First-principles data

* V_O near the interface of m-ZrO2 (001) over amorphous SiO2, 0.5 Å into the monoclinic ZrO2 from interface 2, at a site bonded to 1 Si + 2 Zr: HISS (remark: one site in one model; shallow levels aren't counted; a nearby site is lower; a lower state of another sort isn't counted) preferred charge state with E_F at the top of the valence band of monoclinic ZrO2 2 e, q_stable (E_F at CBM of m-ZrO2) 0.00 e